Simulation summary

With GGA-PBEsol, we obtain for trigonal C2GaV(11-20) (space group P3m1, #156) (6.7 Å film) a workfunction of 4.2 eV. With GGA-PBEsol, we obtain for orthorhombic Cs4FP(100) (space group Pmn21, #31) (5.7 Å film) (remark: doubtful) a workfunction of 1.6 eV. Calculations on a (001) slab of nickel monosilicide (about 11 Å thick, with Pd for the outermost Ni) with revPBE yield a workfunction of 4.4 eV. With DFT-LDA, we obtain for a 2D form of orthorhombic CTeW (space group Cmc21, #36) (2 layers) a workfunction of 4.5 eV. Calculations on the (100) surface of RuCoNiCu (space group I-4m2) (7.1 Å film) with GGA-PBE yield a workfunction of 5.0 eV. Calculations on orthorhombic Ge4TiV(110) (space group F222, #22) (8.6 Å film) with rSCAN (remark: doubtful) yield a workfunction of 4.1 eV. With r2SCAN+D3(BJ)-ATM, we obtain for a sheet of TiSnS2Te2 (remark: doubtful) a workfunction of 5.5 eV. Calculations on tetragonal Al2NiPt(100) (space group I4/mmm, #139) (8.3 Å film) with GGA-PBEsol yield a workfunction of 4.8 eV. Calculations on a (111) slab of gold (about 12 Å thick, with Ag for the outermost Au) with r²SCAN (remark: doubtful) yield a workfunction of 4.5 eV. With PW91, we obtain for orthorhombic ordered W0.5Mo0.5(001) (space group Pmmm, #47) (15.6 Å film) a workfunction of 4.7 eV. Calculations on orthorhombic ordered TiSi0.5Ge0.5(100) (space group Pmn21, #31) (5.5 Å film) with BLYP yield a workfunction of 3.6 eV. Calculations on trigonal platinum diantimonide(10-10) (space group P-3m1, #164) (3.5 Å film) with PBE+D3(BJ)-ATM+SOC yield a workfunction of 4.7 eV.